r²SCAN+SOC gives hole transport in Mo4Y2O15 (space group P21/c) (remark: The holes are so heavy that they may hop rather than move in bands, which the calculation assumes) a Seebeck coefficient at 900 K (doping 1e+18 per cm³) of 849 μV/K, a Seebeck coefficient at 900 K (doping 1e+19 per cm³) of 650 μV/K, a Seebeck coefficient at 900 K (doping 1e+20 per cm³) of 452 μV/K and a Seebeck coefficient at 900 K (doping 1e+21 per cm³) of 255 μV/K.
r²SCAN+U gives Sr4MnTiO8 (space group Cmmm) (at 600 K) a lattice thermal conductivity (a) of 4.2 W/(m K), a lattice thermal conductivity (b) of 3.2 W/(m K) and a lattice thermal conductivity (c) of 4.2 W/(m K).
In the lab, ZnTe (F-43m) shows a thermal conductivity of 0.18 W/(cm K), or 18 W/(m K) (300 K, lattice part). r²SCAN+rVV10 gives ZnTe (space group P6422) (at a temperature of 300 K) a lattice thermal conductivity of 4.3 W/(m K), an isotopically pure lattice thermal conductivity of 4.4 W/(m K), a lattice thermal conductivity in 100 nm grains of 2.6 W/(m K), a lattice thermal diffusivity of 2.8 mm²/s, an isochoric heat capacity of 1.57 MJ/(m³ K) and a heat capacity weighted anharmonic linewidth percent of frequency of 2.3.
HSE06+SOC predicts that n-type carriers in MgBaF4 (space group Cmc21) has a highest power factor over relaxation time (300 K) of 3.0 ×10¹⁰ W/(m K² s), a highest power factor over relaxation time (600 K) of 8.4 ×10¹⁰ W/(m K² s) and a highest power factor over relaxation time (900 K) of 15 ×10¹⁰ W/(m K² s).
DFT-r2SCAN predicts that L21 ZnNi2Ge has a plasma energy of 7.0 eV, a root mean square Fermi speed of 0.71 ×10⁶ m/s, a coupling weighted logarithmic mean phonon energy of 10 meV, a coupling weighted root mean square phonon energy of 14 meV, a lambda times mean square phonon energy of 110 meV² and a phonon energy below which half of lambda lies of 11 meV.
r²SCAN+rVV10 and HSE06 gives C3H10Mn2N2Se2 (space group Cmc21) (remark: signs depend on the cell's orientation) a piezoelectric stress coefficient (e15) of -0.05 C/m², a piezoelectric stress coefficient (e24) of -0.03 C/m², a piezoelectric stress coefficient (e31) of -0.02 C/m², a piezoelectric stress coefficient (e32) of 0.00 C/m² and a piezoelectric stress coefficient (e33) of -0.30 C/m².
DFT-r2SCAN predicts that monazite-type CaSeO4 (space group P21/c) has a nearest neighbours (Se–O) of 1.64 Å and a nearest neighbours (Ca–O) of 2.40 Å.
r²SCAN+U+rVV10 gives TiOBr (space group Pmmn) (at 600 K) a frequency below which heat is carried in 100 nm grains (50%) of 110 cm-1 and a frequency below which heat is carried in 100 nm grains (90%) of 544 cm-1.
DFT-r2SCAN predicts that ThK5F9 (space group Cmc21) (remark: signs depend on the cell's orientation) has an ions' part of the Pockels coefficient (r33) of -0.38 pm/V, an ions' part of the Pockels coefficient (r13) of 0.39 pm/V, an ions' part of the Pockels coefficient (r42) of 0.15 pm/V, an ions' part of the Pockels coefficient (r23) of 0.01 pm/V and an ions' part of the Pockels coefficient (r51) of -0.05 pm/V.
DFT-r2SCAN gives L12 CrPt3 (space group Pm-3m) a highest phonon frequency of 231 cm-1, a mean phonon frequency of 140 cm-1, a Debye temperature of the mean phonon frequency of 269 K, a widest phonon gap of 0 cm-1, a zero point energy of 26.1 meV/atom and an isochoric specific heat at 298 K of 0.150 J/(g K).
HSE06+SOC predicts that electrons in CuScZrS4 (space group Imma) has a Seebeck coefficient at 600 K (doping 1e+18 per cm³) of -432 μV/K, a Seebeck coefficient at 600 K (doping 1e+19 per cm³) of -242 μV/K and a Seebeck coefficient at 600 K (doping 1e+20 per cm³) of -98 μV/K.
DFT-r2SCAN gives Be2BaN2 (space group I4/mcm) (remark: without LO-TO splitting) a highest zone-center phonon frequency of 1000 cm⁻¹.